the aqueous cleavage of the W-O bond of WO2(OH)-OWO2OH (a cluster model of WO3) by Cl⁻ (3 further explicit waters, etchant at 1 mol/L, a path on which the metal first binds the new group) was studied in B3LYP-D4/C-PCM (remark: this method missed its lab check; rough, as its top isn't a saddle; the metal has fewer neighbors than in many solids, so may react far more easily than its film; the metal may hold too few waters; ωB97M-V's barriers on metals are below measured ones; forms with a further bridge, which can be much lower, were left out), where its G(top) − G(bottom) at 25 °C for the two points that set the ωB97M-V barrier equals 41.9 kJ mol⁻¹. hydrolytic B-O cleavage of B(OH)2-OSi(OH)3 (a cluster representing borosilicate glass) by aqueous acid (H3O⁺) (1 M etchant, 2 more waters treated explicitly, associative channel) was studied in B3LYP-D4/C-PCM (remark: this method missed its lab check; probably too high, as the hydronium must stay beside the bond), where its G(top) − G(bottom) at 25 °C for the two points that set the ωB97M-V barrier equals 61.6 kJ mol⁻¹. hydrolytic cleavage of the silicon–oxygen bond of the low-k organosilicate model compound Si(CH3)(OH)2-OSiH3 by H3O⁺ in aqueous acid (no explicit water beyond the model, etchant concentration 1 mol·L⁻¹, associative mechanism) was studied in B3LYP-D4/C-PCM (remark: this method missed its lab check; with so few waters the barrier may be far off), where its G(top) − G(bottom) at 25 °C for the two points that set the ωB97M-V barrier equals 76.7 kJ mol⁻¹.